Simulation summary

| Formula | Space group | System | Method | Remark | Result |
|---|---|---|---|---|---|
| FeCo₂B | Pnma | - | WC | - | mean density of states in a window of roughly ±0.4 eV centred on EF 0.947 states/eV per atom; DOS spin polarization near EF -48.64 %; highest spin moment of any atom 2.277 μ_B |
| ZrWS₃Se | P3m1 | point defect Fe(W), 1 in 4 | rev-vdW-DF2 | doubtful: the average over energy may be far from the value at the Fermi level itself, and can even change the other way | mean density of states in a window of roughly ±0.4 eV centred on EF 0.398 states/eV per atom |
| BaPbNb₂O₆ | Fm-3m | point defect Pb(Nb)⁰, 30-atom cell | PBE | - | mean density of states in a window of roughly ±0.4 eV centred on EF 0.204 states/eV per atom |
| HfZr₂N₃ | P-3m1 | point defect C(N) (site 4 of 4), 1 in 18 | PBE | - | mean density of states in a window of roughly ±0.4 eV centred on EF 0.265 states/eV per atom |
| SnGeCSi5 | P1 | - | GFN1-xTB (tight binding) | - | mean density of states in a window of roughly ±0.4 eV centred on EF 0.168 states/eV per atom |
| TiTaAlC | P-3m1 | - | r2SCAN | - | mean density of states in a window of roughly ±0.4 eV centred on EF 0.293 states/eV per atom |
| ScAl₂P₃ | P-6m2 | - | PBEsol | doubtful: the average over energy may be far from the value at the Fermi level itself, and can even change the other way | mean density of states in a window of roughly ±0.4 eV centred on EF 0.246 states/eV per atom |
| hexagonal close-packed aluminum(10-10) surface | - | 7.4 Å film | PBE | - | mean density of states in a window of roughly ±0.4 eV centred on EF 0.476 states/eV per atom |
| MoSiC2 | P-4m2 | B substituting for C, 25% B | PBE | - | mean density of states in a window of roughly ±0.4 eV centred on EF 0.592 states/eV per atom |
| PtZnGa₂Al₂ | R3m | point defect Cd(Al) (4-fold site), 25% Cd | r2SCAN | - | mean density of states in a window of roughly ±0.4 eV centred on EF 0.322 states/eV per atom |
| TaNb₂Ge₆ | C222 | - | PBE | - | mean density of states in a window of roughly ±0.4 eV centred on EF 0.344 states/eV per atom |
| ordered W₀.₂₅Mo₀.₇₅N | P-6m2 | point defect Vac(N)⁰ (next to 6 Mo), 32-atom cell | PBE | - | mean density of states in a window of roughly ±0.4 eV centred on EF 0.428 states/eV per atom |